{"formula": "(111) facet of Y₂O₃ in the bixbyite structure, hydroxylated to 3.1 bridging OH per nm²", "case": "surface Y atom (bonded to 6 O, and to O of the adsorbate; 1.5 Å below the adsorbate-free surface's top heavy atom) beside reacted acetic acid (split into C2H3O2 (on Y) and H (on O)), coverage 0.52 per nm²", "xc": "r²SCAN ΔSCF on r²SCAN+rVV10 geometries", "remark": "its lab check passed, but had no case like this; its calibration, in a metal, may not carry over; other products may be lower; less sure for a transition metal in a compound", "Y 3d5/2 BE (vs. E_vac of the adsorbate-free surface, one-point calibration to experiment) [eV]": 160.42}